Simulation summary

Fe$_2$PtCoNi$_4$ (P4/mmm) was studied in MACE-MPA-0 (machine-learned potential) (remark: without LO-TO splitting), where its highest-frequency Γ mode without LO–TO splitting equals 257 cm-1.